{"formula": "W", "sg": "Im3̄m", "case": "isolated [110] nanowire with a diameter of 1.04 nm, made, 24 atoms per period", "xc": "PBEsol on rescaled r²SCAN geometries", "max. site magnetic moment [Bohr magnetons]": 0.06, "min. on-site moment μ_min (negative if antiparallel to μ_max) [Bohr magnetons]": -0.01, "sum of local magnetic moments per 24-atom cell [Bohr magnetons]": 0.20}